First-principles data

Q: What does r2SCAN+rVV10 give for a free-standing (100) film of 8 cation layers cut from tetragonal (P42/nmc) ZrO2 (indexed on a 3.6 × 3.6 × 5.2 Å cell, with 3 H2O taken up on each face per 37 Å² cell) (remark: not checked against measurements; it may have no barrier to the lower form; only metastable)?
A: The relative energy (references: bulk monoclinic P21/c and free H2O, 0 K) is 27.4 meV per cation and the energy relative to the most stable structure found for this film is 8 meV per cation.

Task: estimate the r2SCAN on r2SCAN+rVV10 geometries result for a free-standing (-111) film of 6 cation layers cut from monoclinic (P21/c) Hf0.5Zr0.5O2 (Hf and Zr in alternate planes, with 2 H2O taken up on each face per 44 Å² cell) (remark: not checked against measurements).
Answer: relative energy (references: bulk monoclinic P21/c and free H2O, 0 K) 48.0 meV per cation